[WC] TiS2 (space group P-3m1), sheet, 5 layers: DOS within ~0.2 eV of EF = 0.184 states/eV per atom
[PBEsol] W₃MoSi₈ (space group #65), (010) surface, 11.7-Å-thick slab: DOS within ~0.2 eV of EF = 0.454 states/eV per atom
[PBE] Co2Cu2Al (space group I4/mmm), (001) surface, 21.9 Å film: DOS within ~0.2 eV of EF = 1.072 states/eV per atom, spin polarisation in the vicinity of the Fermi level = -64.59 %, largest atomic spin magnetic moment = 0.881 Bohr magnetons
[PBE] Ta3NbC4 (space group P4/mmm), (110) surface, 4.5 Å film: DOS within ~0.2 eV of EF = 0.308 states/eV per atom
[LDA] Hf₂TiCN₂ (space group #44), (010) surface, 9.0-Å-thick slab: DOS within ~0.2 eV of EF = 0.281 states/eV per atom
[PBEsol] Te (space group #65): DOS within ~0.2 eV of EF = 0.547 states/eV per atom, ⟨vF⟩ = 16.10 10⁵ m/s
[WC] Fe2SeTe (space group P-6m2): DOS within ~0.2 eV of EF = 0.997 states/eV per atom, ⟨vF⟩ = 2.882 10⁵ m/s, spin polarisation in the vicinity of the Fermi level = -51.91 %, largest atomic spin magnetic moment = 2.477 Bohr magnetons
[WC] cubic V₄GaS₈, (001) surface, 14.4-Å-thick slab: DOS within ~0.2 eV of EF = 0.562 states/eV per atom, spin polarisation in the vicinity of the Fermi level = 11.41 %, largest atomic spin magnetic moment = 0.943 Bohr magnetons
[LDA] FeB-type MnB (space group Pnma): DOS within ~0.2 eV of EF = 0.396 states/eV per atom, spin polarisation in the vicinity of the Fermi level = 19.84 %, largest atomic spin magnetic moment = 2.046 Bohr magnetons
[PBE] rutile MoO₂, (001) surface, 4.8-Å-thick slab (remark: doubtful: a missing or small moment may come from starting with too little spin, or none): DOS within ~0.2 eV of EF = 0.347 states/eV per atom
[LDA] TiAu₄ (space group #87), (110) surface, 13.6-Å-thick slab: DOS within ~0.2 eV of EF = 0.520 states/eV per atom
[LDA] AuCuSn₂ (space group #44), (010) surface, 15.7-Å-thick slab: DOS within ~0.2 eV of EF = 0.494 states/eV per atom
[RPBE] PtNiSi (space group #156): DOS within ~0.2 eV of EF = 0.399 states/eV per atom
[PBEsol] NbPSe (space group #71), (001) surface, 18.6-Å-thick slab: DOS within ~0.2 eV of EF = 0.514 states/eV per atom
[PBEsol] MoFe (space group #67), (010) surface, 8.3-Å-thick slab: DOS within ~0.2 eV of EF = 0.901 states/eV per atom, spin polarisation in the vicinity of the Fermi level = -11.74 %, largest atomic spin magnetic moment = 2.390 Bohr magnetons
[vdW-DF-cx] Co (space group Fm-3m), (001) surface, 19.3 Å film: DOS within ~0.2 eV of EF = 1.160 states/eV per atom, spin polarisation in the vicinity of the Fermi level = -72.12 %, largest atomic spin magnetic moment = 1.807 Bohr magnetons